DFT results

DFT-PBEsol gives Zr3ScFe2Pd2 (I4mm) a volume of 17 Å³ per atom.
DFT-PBEsol predicts that Ba2GaVO6 (Fm-3m, #225) has an electron effective mass of 1.56 electron masses.
SevenNet-0 (machine-learned potential) gives TlGa3Al2As6 (P3m1) (on the lattice of TlGa3Al2P6) (remark: without LO-TO splitting) a highest zone-center phonon of 358 cm⁻¹.
PBEsol+D3(BJ) predicts that CaMg2CdO4 (Cmmm, #65) (+3% biaxial strain in the (001) plane, other dimensions held) has a calculated band gap of 1.8 eV.
DFT-PBEsol predicts that AgCdAsS4 (I-4) has an electron effective mass of 0.19 electron masses.
r2SCAN+D3(BJ) gives HfZr3S2Se4Te2 (Cm) a highest zone-centre vibration of the computed cell of 299.3 cm⁻¹ and an energy of mixing from Zr2SSe2Te and Hf2SSe2Te in the Pm structure of 1.190 meV/atom.
DFT-PBEsol predicts that Al3BN4 (P-43m) (-0.5% biaxial strain in the (110) plane) has an energy relative to the unstrained cell of 0.750 meV/atom and a mean in-plane stress, positive in tension of -2.616 GPa.
DFT-PBEsol gives Co6ZnGaSi4 (P6/mmm, #191) a magnetic moment of 0.1 μB per atom.